Ta3Nb in P4/mmm, tetragonal, neutral Ta vacancy (VTa) (next to 8 Ta), 32 atoms/cell
functional: r²SCAN
mean outward shift of the defect site's first shell of neighbours: -0.146 Å
largest shift of a host atom: 0.147 Å

Cd2Hg4Se3Te3 in Cm, monoclinic, neutral Te vacancy (VTe) (next to 1 Cd and 3 Hg), 36 atoms/cell
functional: r²SCAN
mean outward shift of the defect site's first shell of neighbours: -0.144 Å
largest shift of a host atom: 1.429 Å

HfZr5C5 in P-1, triclinic, neutral Zr vacancy (VZr) (site 3 of 3), 33 atoms/cell
functional: r²SCAN
mean outward shift of the defect site's first shell of neighbours: 0.144 Å
largest shift of a host atom: 0.178 Å

W2Ag2CuAl3 in P4mm, tetragonal, neutral Cu antisite on the W site (CuW) (next to 4 Ag and 8 Al), 32 atoms/cell
functional: r²SCAN
mean outward shift of the defect site's first shell of neighbours: -0.011 Å
largest shift of a host atom: 0.070 Å

Ga2Al3P2Sb3 in R3m, rhombohedral, neutral P vacancy (VP) (site 2 of 2), 40 atoms/cell
functional: r²SCAN
mean outward shift of the defect site's first shell of neighbours: -0.547 Å
largest shift of a host atom: 2.298 Å

Ga4PAs3 in P3m1, trigonal, neutral P antisite on the As site (PAs) (site 2 of 6), 48 atoms/cell
functional: r²SCAN
mean outward shift of the defect site's first shell of neighbours: -0.064 Å
largest shift of a host atom: 0.071 Å

VNi7 in Fm-3m, neutral Ni vacancy (next to 12 Ni), 32-atom cell
functional: r²SCAN
remark: doubtful
mean outward shift of the defect site's first shell of neighbours: -0.027 Å
largest shift of a host atom: 0.027 Å

Sn2Si4C5Ge in P2, neutral Ge-on-Sn antisite, 24-atom cell
functional: HSE
mean outward shift of the defect site's first shell of neighbours: -0.118 Å
largest shift of a host atom: 0.151 Å

Ag2ZnSnS2Te2 in Fmm2, neutral Sn-on-Te antisite, 32-atom cell
functional: r²SCAN
mean outward shift of the defect site's first shell of neighbours: -0.080 Å
largest shift of a host atom: 0.644 Å

WPt2Ni2 in C2/m, monoclinic, neutral W vacancy (VW), 30 atoms/cell
functional: r²SCAN
mean outward shift of the defect site's first shell of neighbours: 0.008 Å
largest shift of a host atom: 0.098 Å

PtIn5 in I4/mcm, tetragonal, neutral Pt vacancy (VPt), 24 atoms/cell
functional: r²SCAN
mean outward shift of the defect site's first shell of neighbours: -0.050 Å
largest shift of a host atom: 0.102 Å

V3Cu in Pm-3n, cubic, neutral Cu vacancy (Vac_Cu), 32 atoms/cell
functional: GGA-PBEsol
mean outward shift of the defect site's first shell of neighbours: -0.038 Å
largest shift of a host atom: 0.038 Å

Hf3TaSe8 in P-3m1, neutral Ta-on-Hf antisite (site 2 of 2), 36-atom cell
functional: r2SCAN+D3(BJ)
mean outward shift of the defect site's first shell of neighbours: -0.042 Å
largest shift of a host atom: 0.047 Å

Hg2STe in I-42d, tetragonal, neutral Te antisite on the Hg site (TeHg), 32 atoms/cell
functional: GGA-PBEsol
mean outward shift of the defect site's first shell of neighbours: -0.004 Å
largest shift of a host atom: 0.422 Å

K2SiH6 in P-3m1, trigonal, neutral H vacancy (VH), 54 atoms/cell
functional: r²SCAN
mean outward shift of the defect site's first shell of neighbours: -0.014 Å
largest shift of a host atom: 0.076 Å

AlBiO4 in Cmmm, neutral Al vacancy, 24-atom cell
functional: r²SCAN
mean outward shift of the defect site's first shell of neighbours: 0.149 Å
largest shift of a host atom: 0.277 Å

Ga4Al2P3As3 in Pm, monoclinic, neutral P antisite on the As site (PAs) (site 2 of 3), 24 atoms/cell
functional: r²SCAN
mean outward shift of the defect site's first shell of neighbours: -0.053 Å
largest shift of a host atom: 0.067 Å

HfTi3O8 in Cm, monoclinic, neutral O vacancy (VO) (site 5 of 8), 36 atoms/cell
functional: r²SCAN
mean outward shift of the defect site's first shell of neighbours: -0.045 Å
largest shift of a host atom: 0.117 Å

MnPt7 in I4/mmm, neutral Mn vacancy, 32-atom cell
functional: r²SCAN
mean outward shift of the defect site's first shell of neighbours: -0.028 Å
largest shift of a host atom: 0.029 Å

InAuNiSn in P3m1, neutral Sn vacancy (site 3 of 3), 36-atom cell
functional: r²SCAN
mean outward shift of the defect site's first shell of neighbours: 0.029 Å
largest shift of a host atom: 0.118 Å

V4GeSiN2 in P-6m2, neutral V vacancy (site 2 of 2), 32-atom cell
functional: r²SCAN
mean outward shift of the defect site's first shell of neighbours: -0.010 Å
largest shift of a host atom: 0.068 Å

LaIrPdGa2 in P4/nmm, tetragonal, neutral Pd vacancy (VPd), 30 atoms/cell
functional: GGA-PBEsol
mean outward shift of the defect site's first shell of neighbours: -0.256 Å
largest shift of a host atom: 0.294 Å

GaAl5P3As3 in Pm, neutral Ga-on-Al antisite (site 2 of 5), 24-atom cell
functional: r²SCAN
mean outward shift of the defect site's first shell of neighbours: 0.003 Å
largest shift of a host atom: 0.006 Å

Ba4Au5Ge3 in Cm, monoclinic, neutral Ge vacancy (VGe) (next to 3 Au and 1 Ge), 36 atoms/cell
functional: r²SCAN
mean outward shift of the defect site's first shell of neighbours: 0.483 Å
largest shift of a host atom: 0.911 Å